Calculated properties

* AgBi(SeO4)2 (space group I-4, No. 82): r²SCAN ∂Eg/∂p 16.2 meV/GPa, calculated V(dE_g/dV) -1.59 eV, calculated volume deformation potential of the minimum direct band gap -1.38 eV, inverse volume compressibility 98.4 GPa
* pseudobrookite-type Ga2TiO5: r²SCAN shifted to the HSE06 gap static index of refraction (electronic only) 2.00, electronic part of the relative permittivity (εel) 4.02, real part of the complex refractive index at 589 nm 2.05, Δn (long-wavelength limit) 0.044, optical anisotropy Δn (589 nm) 0.048, νd 30
* LiTiSi2O6 (space group C2/c): r²SCAN+U B0 123 GPa
* C30H40S2 (space group P-1, No. 2): r²SCAN+rVV10 electron effective mass mn* (density of states) 3.3 m_0, CB effective density of states at 300 K 1.5e+20 per cm³, energy distance from the lowest conduction band to the next 0.46 eV, hole effective mass mh* 2.8 m_0, hole density-of-states effective mass 4.6 m_0, effective density of states for holes at T = 300 K 2.5e+20 per cm³